Computed values

crystal; symmetry; system; theory; remark; result
Mo3Al; Pm-3n, #223; Pt-for-Mo substitution (Pt_Mo); PBEsol on r²SCAN geometries; not checked against measurements; solution energy of Pt relative to bulk Pt and bulk Mo 0.34 eV
NbB2; P6/mmm, #191; Li-for-Nb substitution (Li_Nb); optB86b-vdW on r²SCAN geometries; not checked against measurements; solution energy of Li relative to bulk Li and bulk Nb 0.25 eV
interstitial Ni in amorphous Al2SiO5; -; charge state q = +1, electron chemical potential at midgap, average over the cells' most stable sites; HSE06 on r²SCAN geometries; "not checked against measurements; a learned potential made the glass"; incorporation energy relative to an isolated Ni atom -2.90 eV
ScAl; Pm-3m; Na atom occupying a Sc lattice site; r²SCAN; not checked against measurements; solution energy of Na relative to bulk Na and bulk Sc 1.51 eV
NbC; Fm-3m, #225; chlorine trapped by the carbon vacancy, Cl coordinated by 6 Nb and 12 C, vacancy formation energy included, Cl from HCl releasing H2, removed C referenced to elemental C; r²SCAN+rVV10 on rescaled r²SCAN geometries; "not checked against measurements; the defect's cell may have distorted, which slightly raises its energy"; "solution energy without ZPE correction 2.72 eV; dissolution energy with r2SCAN zero-point correction 2.73 eV"
TiSi2; Fddd, #70; Y-for-Si substitution (Y_Si); optB86b-vdW on r²SCAN geometries; not checked against measurements; solution energy of Y relative to bulk Y and bulk Si 2.09 eV
Al3Sc; Pm-3m; Cd on Sc's site; PBEsol on r²SCAN geometries; not checked against measurements; solution energy of Cd relative to bulk Cd and bulk Sc 3.27 eV
Ta4N3; I4/mmm, #139; Zn at an interstitial site (Zn_i), vacancy-ordered rock-salt structure; optB86b-vdW on r²SCAN geometries; not checked against measurements; dissolution energy of Zn, referenced to bulk Zn 4.13 eV
CuAl2; I4/mcm, #140; K-for-Al substitution (K_Al); PBEsol on r²SCAN geometries; not checked against measurements; solution energy of K relative to bulk K and bulk Al 2.63 eV
Mo3Si; Pm-3n, #223; Zr-for-Mo substitution (Zr_Mo), chemical-potential range limited by precipitation of the pure elements or by vacancies forming spontaneously, without other compounds as competing phases; PBEsol on r²SCAN geometries; not checked against measurements; "dissolution energy of Zr from bulk Zr (Mo-rich) -0.11 eV; dissolution energy of Zr from bulk Zr (Si-rich) -0.60 eV"
HfN; Fm-3m; K on Hf's site; RPBE on r²SCAN geometries; not checked against measurements; solution energy of K relative to bulk K and bulk Hf 3.88 eV
Nb2N; P-31m, #162; In at an interstitial site (In_i); PBEsol on r²SCAN geometries; "not checked against measurements; a lower, disordered structure isn't counted; it pushes an atom of N off its site"; dissolution energy of In, referenced to bulk In 8.64 eV
Ni3Si; Pm-3m, #221; W at an interstitial site (W_i); PBEsol on r²SCAN geometries; "not checked against measurements; it pushes an atom of Ni off its site"; dissolution energy of W, referenced to bulk W 5.02 eV
TiSi; Pnma, #62; Sc-for-Ti substitution (Sc_Ti), chemical-potential range limited by precipitation of the pure elements or by vacancies forming spontaneously, without other compounds as competing phases; PBEsol on r²SCAN geometries; not checked against measurements; "dissolution energy of Sc from bulk Sc (Ti-rich) 0.20 eV; dissolution energy of Sc from bulk Sc (Si-rich) -1.51 eV"
ZrSi2; Cmcm; Mn on Si's site, the lowest of the inequivalent sites, rich limits set by the pure elements or spontaneous vacancies, ignoring other compounds; RPBE on r²SCAN geometries; not checked against measurements; "dissolution energy of Mn from bulk Mn (Zr-rich) 0.00 eV; dissolution energy of Mn from bulk Mn (Si-rich) 0.83 eV"
Ta5N6; P63/mcm; Hf on Ta's site, the lowest of the inequivalent sites; optB86b-vdW on r²SCAN geometries; not checked against measurements; solution energy of Hf relative to bulk Hf and bulk Ta -1.78 eV
CoSi2; Fm-3m, #225; Ga-for-Si substitution (Ga_Si); r²SCAN; not checked against measurements; solution energy of Ga relative to bulk Ga and bulk Si 0.76 eV
VN; P-6m2, #187; Ir-for-N substitution (Ir_N); RPBE on r²SCAN geometries; "not checked against measurements; may not be converged with the cell's size"; Ir impurity formation energy, referenced to bulk Ir and N2 8.88 eV
Ti2N; P42/mnm; interstitial P, most stable site, P takes a site of N and pushes that atom out, P next to 6 Ti, host N displaced off the lattice sites, P taken from PH3 with release of H2; r²SCAN+rVV10 on rescaled r²SCAN geometries; "not checked against measurements; the lowest interstitial has a host atom off its site, which may take a high barrier to reach; in the undisturbed crystal it would dissolve less, bind to vacancies more strongly and perhaps move faster"; "solution energy without ZPE correction 0.46 eV; dissolution energy with r2SCAN zero-point correction 0.30 eV"
NbN; P-6m2, #187; Be-for-Nb substitution (Be_Nb), chemical-potential range limited by precipitation of the pure elements or by vacancies forming spontaneously, without other compounds as competing phases; r²SCAN; not checked against measurements; "dissolution energy of Be from bulk Be (Nb-rich) 3.64 eV; dissolution energy of Be from bulk Be (N-rich) 0.98 eV"
interstitial Ga in amorphous La2Si2O7; -; charge state q = +3, electron chemical potential at midgap, average over the cells' most stable sites; DD-PBE0 on r²SCAN geometries; "not checked against measurements; a learned potential made the glass"; incorporation energy relative to an isolated Ga atom -3.90 eV
one excess Ag atom in hydrogenated a-SiN at 20 at.% H; -; charge state q = -1, electron chemical potential at midgap, average over the cells' most stable sites; DD-PBE0 on r²SCAN geometries; "not checked against measurements; the glass is a bond-switching model"; incorporation energy relative to an isolated Ag atom -0.16 eV
W2C; P-31m; Zn on W's site, rich limits set by the pure elements or spontaneous vacancies, ignoring other compounds; optB86b-vdW on r²SCAN geometries; not checked against measurements; "dissolution energy of Zn from bulk Zn (W-rich) 1.29 eV; dissolution energy of Zn from bulk Zn (C-rich) 1.21 eV"
TaC; Fm-3m, #225; helium trapped by the carbon vacancy, He with 3 Ta and 3 C neighbors, including vacancy formation, chemical potentials from gaseous He and pure C; r²SCAN; not checked against measurements; "solution energy without ZPE correction 4.44 eV; heat of solution with zero-point correction 4.52 eV"
interstitial Au in amorphous Ti47N33O20; -; inserted into the largest voids, then relaxed, average over sites; RPBE on r²SCAN geometries; "not checked against measurements; a learned potential made the glass"; dissolution energy relative to bulk Au 1.78 eV
TiAl3; I4/mmm; Sc on Al's site, the lowest of the inequivalent sites, rich limits set by the pure elements or spontaneous vacancies, ignoring other compounds; r²SCAN; not checked against measurements; "dissolution energy of Sc from bulk Sc (Ti-rich) -0.03 eV; dissolution energy of Sc from bulk Sc (Al-rich) 0.55 eV"
Pt; Fm-3m; I trapped at a vacancy, I next to 12 Pt, including the vacancy's formation, I taken from HI with release of H2; r²SCAN+rVV10 on rescaled r²SCAN geometries; "not checked against measurements; run without spin, though r2SCAN would give the crystal moments"; "solution energy without ZPE correction 2.42 eV; dissolution energy with r2SCAN zero-point correction 2.42 eV"
Ti3SiC2; P6_3/mmc, #194; Au at an interstitial site (Au_i); PBEsol on r²SCAN geometries; not checked against measurements; dissolution energy of Au, referenced to bulk Au 1.40 eV
Ti2CN; I4_1/amd, #141; Na at an interstitial site (Na_i), ordered alloy; r²SCAN; not checked against measurements; dissolution energy of Na, referenced to bulk Na 9.72 eV
WC; P-6m2, #187; phosphorus trapped by the tungsten vacancy, P coordinated by 3 C and 1 W, vacancy formation energy included, P from PH3 releasing H2, removed W referenced to elemental W; PBEsol on rescaled r²SCAN geometries; not checked against measurements; "solution energy without ZPE correction 5.35 eV; dissolution energy with r2SCAN zero-point correction 5.17 eV"
NbAl3; I4/mmm, #139; Os-for-Nb substitution (Os_Nb), chemical-potential range limited by precipitation of the pure elements or by vacancies forming spontaneously, without other compounds as competing phases; r²SCAN; not checked against measurements; "dissolution energy of Os from bulk Os (Nb-rich) 1.36 eV; dissolution energy of Os from bulk Os (Al-rich) -0.57 eV"
interstitial Ge in amorphous TiN; -; inserted into the largest voids, then relaxed, average over sites; PBEsol on r²SCAN geometries; "not checked against measurements; a learned potential made the glass; the glass settled further at some sites"; dissolution energy relative to bulk Ge 0.83 eV